VTiSiC (P-3m1) by r2SCAN, for the best-conducting or the mean polarisation => energy of the lowest-lying plasmon mode for the most conducting or the mean polarization 21.16 eV
Ba2NbO2F3 (I-4m2) by r2SCAN+rVV10 => net magnetic moment μ 0.0 μB per atom
LiZnVO4 (lithium zinc vanadate) (Cmcm) by r²SCAN => calculated bandgap energy 3.2 eV
cubic indium digermanate by r²SCAN => electron effective mass for density of states calculations 0.23 mₑ, smallest principal value of the conduction-band effective mass tensor 0.23 mₑ, electron effective mass in the heaviest direction 0.23 mₑ, vertical energy gap from the conduction band edge to the next band up 3.38 eV, DOS effective mass m_d* for holes 13.70 mₑ, hole effective mass in the lightest direction 4.04 mₑ